Simulation summary

r²SCAN on HSE06 geometries gives an interstitial Fe atom (Fe_i) in alpha-quartz silica in P3_221, #154 (charge +1, spin 3/2, about C2 symmetry, nucleus: O with 2 Si at 1.65 Å and 1 Fe at 2.11 Å, 2.11 Å from the atom with the most spin, mean of 2 alike) an electric quadrupole interaction constant eQV_zz/h of O-17 of -4.75 MHz and a spin density integrated over the atom's Voronoi cell of 0.033 electrons.